amorphous SiO₂ with 4.1 OH per 100 Å² of surface, tetrakis(tert-butoxo)hafnium adsorbed on a full inhibitor layer of butylphosphonic acid (bound by BuPO3H2 + OH* → PC4H10O3* + H2O; 3.4 per nm²), less one molecule per cell,, 1.45 nm² cell
functional: ωB97M-V//r2SCAN+rVV10
remark: not checked against measurements; one patch of a glass that a learned potential made; the slab has a lower form
molecular adsorption energy (negative if bound): -1.55 eV